## elementary step HCOOH* → HCO* + OH* over Rh(111) at a (Cp) precoverage of 1.9 per nm², surface cell area 1.57 nm²
rev-vdW-DF2 results
remark: this method missed its lab check on clean surfaces' barriers; the clean surface's cell may differ in width
transition-state destabilization relative to the clean surface, both energies referenced to the gas (positive = less stable): -0.13 eV

## gallium arsenide (GaAs) [F-43m, #216], germanium on the arsenic sublattice at the As-core 30° Shockley partial dislocation, Burgers vector 1/6⟨112⟩, line along ⟨110⟩, glide plane (111), core structure: glide set, with its core atoms paired along the line, one defect per 16.0 Å of line
r2SCAN meta-GGA results
d_NN(Ge) at the dislocation core, q = -1: 2.38 Å
q_Löwdin(Ge) at the dislocation core, defect charge q = -1: -0.04 e
lowest-energy site to core center distance (q = -1): 1.0 Å
Voronoi excess volume, before segregation, of its most favourable core site at charge -1: 5.3 %

## free-standing (001) slab of polar orthorhombic (Pca21) ZrO2 with 6 cation layers, polar axis ∥ c, per 1×2 cell (53 Å²): 2 adsorbed OH⁻ (+P face), 2 adsorbed H⁺ (−P face), 1 Ce_Zr (outermost cation layer, +P face)
LDA on r2SCAN+rVV10 geometries results
remark: not checked against measurements; sensitive to the arrangement of H
change in vacuum-level discontinuity on dopant incorporation (surface with positive polarization charge minus surface with negative polarization charge): 0.01 eV

## rock-salt magnesium oxide, Na_Mg-N_O, charge 0, spin 1, about C2v symmetry, nucleus: O with 6 Mg at 2.09 to 2.13 Å, 2.92 Å from the atom with the most spin, mean of 4 alike
PBEsol on HSE06 geometries results
¹⁷O hyperfine coupling (A_xx + A_yy + A_zz)/3: -1.67 MHz
anisotropic part b of the ¹⁷O hyperfine interaction (A∥ = a_iso + 2b): -4.09 MHz
¹⁷O nuclear quadrupole coupling e²Qq/h: 0.57 MHz
net spin within the atom's Voronoi cell: 0.048 electrons

## antiparallel bilayer of GaSe-type AlSe on SnS2 in AbC CbbC stacking, bottom-up stacking notation, uppercase anions, strained into a commensurate 1×1 cell
HSE06-D3(BJ) on r2SCAN+rVV10 geometries results
remark: not checked against measurements
potential step ΔV (upper minus lower vacuum): -1.3 mV

## bare GaAs(001)-β2(2×4), neutral S atom on As's site, 2.55 nm² surface cell
r2SCAN+rVV10 results
remark: this method missed its lab check; the reference has a trapped carrier, so it depends on that one's depth
E_seg (layer 7 → layer 1), negative if favorable: -0.44 eV
segregation energy from the seventh atomic layer to the third atomic layer (a fourfold site) (negative if favourable): -0.47 eV
E_seg, 7th → 5th atomic layer, negative if favorable: -0.25 eV

## initially clean Mo(100) surface with F at a coverage of 15.2 × 10¹⁴ cm⁻², recoil ejection of F from the surface, single trajectory, topmost F bonded to 2 Mo atoms of the slab and given 4.841 eV of kinetic energy along the outward normal, 0.79 nm² supercell, T = 0 K
r2SCAN molecular dynamics results
atomic-sphere magnetic moment of the F at t = 7.97 fs: 0.00 μ_B
atomic-sphere magnetic moment of the F at t = 17.63 fs: 0.00 μ_B
atomic-sphere magnetic moment of the F at t = 28.24 fs: 0.00 μ_B
atomic-sphere magnetic moment of the F at t = 45.9 fs: 0.46 μ_B
atomic-sphere magnetic moment of the F at t = 72.05 fs: 0.60 μ_B

## 4H-silicon carbide, V_Si-As_Si, ground-state configuration in each charge state
r2SCAN meta-GGA results
remark: not checked against measurements
lowest principal elastic dipole moment at charge -3 and E_F = E_v (positive sign: defect expands the lattice): 6.6 eV
second-largest principal value of the elastic dipole tensor P_ij at q = -3 with the Fermi level at the valence band edge (positive sign for expansion): 7.3 eV
largest principal value of the elastic dipole tensor in charge state -3 with the Fermi level at the VBM (positive for lattice expansion): 16.3 eV